Calculated properties

1. La4Zn2In [R-3m]: DFT-r2SCAN average Bader volume of La 29.2 Å3, average Bader volume of Zn 29.7 Å3, average Bader volume of In 32.4 Å3
2. Co3CuAl4 [P4/mmm]: DFT-r2SCAN average Bader volume of Co 18.3 Å3, average Bader volume of Cu 17.0 Å3, average Bader volume of Al 5.6 Å3
3. Ba2In3Ga [Cm]: DFT-r2SCAN average Bader volume of Ba 29.7 Å3, average Bader volume of In 32.6 Å3, average Bader volume of Ga 28.6 Å3
4. CH3O7PrS [P4_3]: r²SCAN+rVV10 average Bader volume of Pr 16.5 Å3, average Bader volume of H 2.9 Å3, average Bader volume of C 6.3 Å3, average Bader volume of S 3.3 Å3, average Bader volume of O 14.8 Å3
5. C18H16CoN6O2S2 [P-1]: r²SCAN+rVV10 average Bader volume of Co 9.2 Å3, average Bader volume of C 9.1 Å3, average Bader volume of O 15.8 Å3, average Bader volume of N 13.5 Å3, average Bader volume of H 6.0 Å3, average Bader volume of S 31.8 Å3
6. Sc5CoPt4 [P4/mmm]: DFT-r2SCAN average Bader volume of Sc 10.2 Å3, average Bader volume of Co 21.0 Å3, average Bader volume of Pt 25.3 Å3
7. LaAgIn2 [Cmcm]: DFT-r2SCAN average Bader volume of La 24.5 Å3, average Bader volume of Ag 24.0 Å3, average Bader volume of In 26.1 Å3
8. Ti5ZnGa4 [P4/mmm]: DFT-r2SCAN average Bader volume of Ti 12.0 Å3, average Bader volume of Zn 18.4 Å3, average Bader volume of Ga 19.1 Å3
9. Ag8Se [I4/mmm]: DFT-r2SCAN average Bader volume of Ag 17.4 Å3, average Bader volume of Se 21.3 Å3
10. NaMg3(HAsO4)2(AsO4) [C2/c]: DFT-r2SCAN average Bader volume of Na 8.6 Å3, average Bader volume of Mg 4.7 Å3, average Bader volume of H 1.3 Å3, average Bader volume of As 7.4 Å3, average Bader volume of O 15.2 Å3
11. ScPTe [Pnma]: DFT-r2SCAN average Bader volume of Sc 11.1 Å3, average Bader volume of P 21.0 Å3, average Bader volume of Te 31.5 Å3
12. CsCuCdO2 [P2/c]: DFT-r2SCAN average Bader volume of Cs 34.8 Å3, average Bader volume of Cu 16.0 Å3, average Bader volume of Cd 16.7 Å3, average Bader volume of O 15.7 Å3
13. In2Ga7 [P-31m]: DFT-r2SCAN average Bader volume of In 22.9 Å3, average Bader volume of Ga 19.8 Å3
14. Hf2ZrNiCu2Ga3 [Amm2]: DFT-r2SCAN average Bader volume of Hf 14.5 Å3, average Bader volume of Zr 14.3 Å3, average Bader volume of Ni 15.1 Å3, average Bader volume of Cu 17.1 Å3, average Bader volume of Ga 16.2 Å3
15. EuIr2Ge2 [I4/mmm]: DFT-r2SCAN average Bader volume of Eu 18.4 Å3, average Bader volume of Ir 20.7 Å3, average Bader volume of Ge 15.9 Å3
16. Ga [Cmcm]: DFT-r2SCAN average Bader volume of Ga 18.1 Å3
17. Sc2NiIrAl4 [Amm2]: DFT-r2SCAN average Bader volume of Sc 11.5 Å3, average Bader volume of Ni 26.9 Å3, average Bader volume of Ir 36.1 Å3, average Bader volume of Al 11.5 Å3
18. Ba2AuZn3In4 [P-4m2]: DFT-r2SCAN average Bader volume of Ba 27.9 Å3, average Bader volume of Au 28.4 Å3, average Bader volume of Zn 21.8 Å3, average Bader volume of In 27.0 Å3
19. Sr5Zn2Bi [I4/mcm]: DFT-r2SCAN average Bader volume of Sr 26.2 Å3, average Bader volume of Zn 45.1 Å3, average Bader volume of Bi 66.6 Å3
20. K4HCl2F [P2/m]: r²SCAN+rVV10 average Bader volume of K 21.5 Å3, average Bader volume of H 20.7 Å3, average Bader volume of Cl 36.2 Å3, average Bader volume of F 20.5 Å3
21. La5RuIr2 [Cm]: DFT-r2SCAN average Bader volume of La 30.5 Å3, average Bader volume of Ru 32.1 Å3, average Bader volume of Ir 33.6 Å3
22. Mg5Au2Ga5 [C2/m]: DFT-r2SCAN average Bader volume of Mg 6.9 Å3, average Bader volume of Au 30.5 Å3, average Bader volume of Ga 26.2 Å3
23. PtAsP [P2_13]: DFT-r2SCAN average Bader volume of Pt 18.3 Å3, average Bader volume of As 16.7 Å3, average Bader volume of P 15.5 Å3
24. Sr3CoFe2O9 [C2/m]: r²SCAN+U average Bader volume of Sr 15.1 Å3, average Bader volume of Co 7.0 Å3, average Bader volume of Fe 6.6 Å3, average Bader volume of O 11.8 Å3
25. NbV2Mo2 [R-3m]: DFT-r2SCAN average Bader volume of Nb 15.3 Å3, average Bader volume of V 11.8 Å3, average Bader volume of Mo 18.3 Å3
26. Ti3Pd3Au2 [P4/mmm]: DFT-r2SCAN average Bader volume of Ti 9.9 Å3, average Bader volume of Pd 19.1 Å3, average Bader volume of Au 20.4 Å3
27. Ca3Pd4Si4 [Immm]: DFT-r2SCAN average Bader volume of Ca 13.6 Å3, average Bader volume of Pd 23.5 Å3, average Bader volume of Si 19.3 Å3
28. RbNaInI6 [P1]: r²SCAN+rVV10 average Bader volume of Rb 30.0 Å3, average Bader volume of Na 10.9 Å3, average Bader volume of In 20.3 Å3, average Bader volume of I 49.6 Å3
29. Ba3In7Ga4 [C2/m]: DFT-r2SCAN average Bader volume of Ba 27.7 Å3, average Bader volume of In 28.5 Å3, average Bader volume of Ga 25.3 Å3
30. TlYGeS4 [P21/m]: r²SCAN+rVV10 average Bader volume of Tl 30.0 Å3, average Bader volume of Y 14.8 Å3, average Bader volume of Ge 11.9 Å3, average Bader volume of S 28.8 Å3
31. C3H4N4O2 [P21/c]: r²SCAN+rVV10 average Bader volume of C 6.6 Å3, average Bader volume of H 3.7 Å3, average Bader volume of O 16.9 Å3, average Bader volume of N 12.8 Å3
32. Co4Ni [I4/m]: DFT-r2SCAN average Bader volume of Co 10.7 Å3, average Bader volume of Ni 10.9 Å3